Simulation summary

With a mean-field microkinetic model on optB88-vdW//rev-vdW-DF2 (worse than guessing on published processes), we obtain for Ru growth on Ru(101̄1) by thermal ALD with alternating pulses of Ru(acac)2(CO)₂ and HCOOH (doses: 10 Pa for 2 s then 100 Pa for 10 s, with 5 s purges, acac: acetylacetonate) (remark: this model missed its lab check; the precursor already loosens a ligand as it lands; the model has no sink for the precursor's carbon, so any that stays limits growth; self-limited growth, with solid C favoured) a net Ru growth per cycle at 300 °C of 1.5 atoms/nm².